Computed values

At the r2SCAN meta-GGA level, Al3Ga3P4As2 in P3m1 shows a polycrystalline transverse sound velocity of 3.758 km s⁻¹ and a θ_D^el of 448.7 K.
According to DFT (PBEsol), SrCa3Au4P4 in C2/m has a polycrystalline transverse sound velocity of 2.262 km s⁻¹ and a θ_D^el of 273.0 K.